Q: What does r2SCAN+rVV10 give for a free-standing (001) film of 6 cation layers cut from polar orthorhombic (Pca21) ZrO2 (polar axis c, in-plane lattice relaxed, with areas as cut, with 1 × (OH⁻ added on the positive face and H⁺ added on the negative face) per 27 Å² cell) (remark: the same calculation in HSE06 missed its lab check; sensitive to the arrangement of H; the k-mesh can miss a band edge)?
A: The ionisation energy (from the bulk band edge, polarization's positive face) is 6.72 eV and the ionisation energy (from the bulk band edge, polarization's negative face) is 6.70 eV.

Q: What does DFT-r2SCAN give for an In atom (bonded to 5 O; to 4 O without the defect; 2.76 Å from the defect) at interstitial H (charge -1; as a hydroxyl; nearest metals Ga at 2.4 Å, In at 2.8 Å, In at 2.9 Å, In at 3.1 Å and Ga at 3.1 Å) in amorphous In-Ga-Zn oxide (In:Ga:Zn = 3:2:1) (remark: not checked against measurements; a learned potential made the glass; metals trap two of the electrons, and in HSE06 such forms are almost never as stable as charge +1; includes a lasting rearrangement of the glass; without the cell's charged background, about 0.2 eV higher per unit of positive charge; with the core hole its sign may differ)?
A: The initial-state In 1s binding-energy shift (relative to its element's mean in the defect-free film) is -0.32 eV and the initial-state In 1s binding-energy shift (relative to the same atom without the defect) is -0.41 eV.